Q: What does GGA-PBEsol give for the H$_{O}$ defect (next to 2 Ta) in Ba$_3$ScTa$_2$O$_9$ (space group P$\bar{3}$m1, #164) (1 in every 18 substituted)?
A: The density of states N(E) averaged over approximately E$_F$ ± 0.4 eV is 0.279 states/eV per atom.

Task: estimate the r2SCAN+rVV10 result for a neutral Ca vacancy defect in Ca2PtNiN (space group No. 123) (30 atoms per supercell).
Answer: density of states N(E) averaged over approximately E$_F$ ± 0.4 eV 0.377 states/eV per atom

Q: What does HSE12s give for Ta$_4$Fe$_{15}$NiRh$_4$ (space group R3m, #160)?
A: The density of states N(E) averaged over approximately E$_F$ ± 0.4 eV is 0.439 states/eV per atom, the spin polarization near the Fermi level is -49.14 % and the maximum local spin moment is 3.243 Bohr magnetons.

Q: What does GGA-PBEsol give for MnFe$_5$CoGe (space group Pm, #6)?
A: The density of states N(E) averaged over approximately E$_F$ ± 0.4 eV is 0.987 states/eV per atom, the spin polarization near the Fermi level is -0.66 %, the maximum local spin moment is 2.366 Bohr magnetons and the mixing energy relative to Fe$_6$CoGe and Mn$_6$CoGe in the R$\bar{3}$m structure is 19.75 meV per atom.

Q: What does SOGGA give for Au substituting for Rh (site 2 of 3) in Sr2Rh4InAs3 (space group C222) (1 in 12)?
A: The density of states N(E) averaged over approximately E$_F$ ± 0.4 eV is 0.628 states/eV per atom.

Q: What does r²SCAN give for SrLa$_3$Ti$_4$O$_{12}$ (space group Pmm2, #25)?
A: The density of states N(E) averaged over approximately E$_F$ ± 0.4 eV is 0.383 states/eV per atom.

Task: estimate the r²SCAN result for Ru2Ni6InSi15 (space group Cm).
Answer: density of states N(E) averaged over approximately E$_F$ ± 0.4 eV 0.237 states/eV per atom

Task: estimate the r2SCAN+rVV10 result for the Ga$_{Sn}$ defect in SnPtSe$_4$ (space group P$\bar{3}$m1, #164) (1 in every 4 substituted).
Answer: density of states N(E) averaged over approximately E$_F$ ± 0.4 eV 0.204 states/eV per atom

Task: estimate the r²SCAN result for Hf substituting for La in La2Pt3Ga4Al (space group P-4m2) (1 in 8).
Answer: density of states N(E) averaged over approximately E$_F$ ± 0.4 eV 0.507 states/eV per atom

Q: What does r2SCAN+D3(BJ) give for the Ti$_{Hf}$ defect in HfCuAl$_2$ (space group P4/mmm, #123) (1 in every 8 substituted)?
A: The density of states N(E) averaged over approximately E$_F$ ± 0.4 eV is 0.357 states/eV per atom.

Q: What does GGA-PBEsol give for the V$_{Si}^{0}$ defect (4-fold site) in SrRuSi$_3$ (space group I4mm, #107) (25-atom simulation cell)?
A: The density of states N(E) averaged over approximately E$_F$ ± 0.4 eV is 0.520 states/eV per atom.

Q: What does GGA-PBEsol give for Ru$_3$Ir$_2$Co (space group P$\bar{3}$m1, #164)?
A: The density of states N(E) averaged over approximately E$_F$ ± 0.4 eV is 1.082 states/eV per atom, the spin polarization near the Fermi level is -5.48 %, the Voigt–Reuss–Hill shear modulus is 215.9 GPa, the Hill-averaged Young's modulus is 532.3 GPa, the C$_{11}$ is 669.5 GPa and the C$_{12}$ is 194.4 GPa.

Q: What does r²SCAN give for a neutral Y-on-Mg antisite (site 2 of 3) in CaMg5Y4 (space group P4/mmm) (40-atom cell)?
A: The density of states N(E) averaged over approximately E$_F$ ± 0.4 eV is 0.972 states/eV per atom.

Q: What does HSE give for the Pd$_{Cu}$ defect in TaPtCu$_4$ (space group F$\bar{4}$3m, #216) (1 in every 16 substituted)?
A: The density of states N(E) averaged over approximately E$_F$ ± 0.4 eV is 0.349 states/eV per atom.

Q: What does r²SCAN give for the V$_{Ni}^{0}$ defect (site 2 of 4) in Mg$_3$HfNi$_8$ (space group Cm, #8) (36-atom simulation cell)?
A: The density of states N(E) averaged over approximately E$_F$ ± 0.4 eV is 0.852 states/eV per atom.

Task: estimate the HSE result for the Al$_{Fe}$ defect (next to 4 Fe and 8 Pd) in Fe$_3$Pd$_4$Ni (space group C2/m, #12) (1 in every 12 substituted) (remark: doubtful: the cell isn't fully relaxed).
Answer: density of states N(E) averaged over approximately E$_F$ ± 0.4 eV 0.260 states/eV per atom, spin polarization near the Fermi level -29.62 %, net spin magnetic moment per cell 45.39 Bohr magnetons and maximum local spin moment 3.631 Bohr magnetons

Task: estimate the DFT-LDA result for the Bi$_{Ge}$ defect in a sheet of AlGeTe$_3$ (1 in every 4 substituted).
Answer: density of states N(E) averaged over approximately E$_F$ ± 0.4 eV 0.426 states/eV per atom

Q: What does GGA-PBEsol give for the Cl$_{S}$ defect (next to 3 Cr and 1 In) in CuInCr$_4$S$_8$ (space group F$\bar{4}$3m, #216) (1 in every 16 substituted) (remark: doubtful: the moment doesn't fit the electron count, so bands are partly filled on this k-mesh)?
A: The density of states N(E) averaged over approximately E$_F$ ± 0.4 eV is 0.245 states/eV per atom, the spin polarization near the Fermi level is -22.50 %, the net spin magnetic moment per cell is 23.14 Bohr magnetons and the maximum local spin moment is 2.717 Bohr magnetons.

Q: What does r2SCAN+SOC give for the Ba$_{La}$ defect in LaPd$_5$P (space group P4/mmm, #123) (1 in every 4 substituted)?
A: The density of states N(E) averaged over approximately E$_F$ ± 0.4 eV is 0.341 states/eV per atom.

Task: estimate the HISS result for the Al$_{Co}^{0}$ defect in MoCo$_2$Al (space group Fm$\bar{3}$m, #225) (32-atom simulation cell).
Answer: density of states N(E) averaged over approximately E$_F$ ± 0.4 eV 0.316 states/eV per atom, spin polarization near the Fermi level 61.59 %, net spin magnetic moment per cell 24.66 Bohr magnetons and maximum local spin moment 1.844 Bohr magnetons

Q: What does r²SCAN give for Pd substituting for Au (site 1 of 2) in AuCuSn2 (space group P-1) (1 in 6)?
A: The density of states N(E) averaged over approximately E$_F$ ± 0.4 eV is 0.323 states/eV per atom.

Q: What does r²SCAN give for the Lu$_{Y}$ defect in Y$_3$Pt$_2$Au$_3$ (space group P31m, #157) (1 in every 9 substituted)?
A: The density of states N(E) averaged over approximately E$_F$ ± 0.4 eV is 0.523 states/eV per atom.

Task: estimate the r2SCAN+rVV10 result for Y$_3$Mn$_2$Ge$_7$ (space group Cmmm, #65).
Answer: density of states N(E) averaged over approximately E$_F$ ± 0.4 eV 0.537 states/eV per atom

Q: What does HSE give for the Nb$_{Ta}^{0}$ defect (site 2 of 4) in Ta$_5$Nb$_2$MoC$_8$ (space group C2/m, #12) (32-atom simulation cell)?
A: The density of states N(E) averaged over approximately E$_F$ ± 0.4 eV is 0.259 states/eV per atom.

Task: estimate the rev-vdW-DF2 result for the Na$_{Al}$ defect (6-fold site) in Pt$_2$Al$_3$ (space group P$\bar{3}$m1, #164) (1 in every 18 substituted).
Answer: density of states N(E) averaged over approximately E$_F$ ± 0.4 eV 0.217 states/eV per atom

Q: What does AM05 give for ScGe$_2$ (space group Cmcm, #63) (remark: doubtful)?
A: The density of states N(E) averaged over approximately E$_F$ ± 0.4 eV is 0.407 states/eV per atom.

Q: What does GGA-PBEsol give for the V$_{Ga}^{0}$ defect (6-fold site) in Sr$_3$Ni$_3$Ga$_4$ (space group R3m, #160) (30-atom simulation cell) (remark: doubtful: the average over energy may be far from the value at the Fermi level itself, and can even change the other way)?
A: The density of states N(E) averaged over approximately E$_F$ ± 0.4 eV is 0.560 states/eV per atom.

Task: estimate the GGA-PBEsol result for HfTa2AlC2 (space group P63/mmc).
Answer: density of states N(E) averaged over approximately E$_F$ ± 0.4 eV 0.279 states/eV per atom

Q: What does TM give for the Ni$_{Pt}$ defect in Y$_2$PtSi$_3$ (space group P6/mmm, #191) (1 in every 4 substituted)?
A: The density of states N(E) averaged over approximately E$_F$ ± 0.4 eV is 0.352 states/eV per atom.

Q: What does TASK give for Ti$_5$AlSb$_2$ (space group C2/c, #15)?
A: The density of states N(E) averaged over approximately E$_F$ ± 0.4 eV is 0.752 states/eV per atom.

Q: What does r²SCAN give for Hf3Rh4In (space group C2/m)?
A: The density of states N(E) averaged over approximately E$_F$ ± 0.4 eV is 0.635 states/eV per atom.

Task: estimate the vdW-DF3-opt2 result for La$_2$SnGe$_2$ (space group P4/mbm, #127).
Answer: density of states N(E) averaged over approximately E$_F$ ± 0.4 eV 0.454 states/eV per atom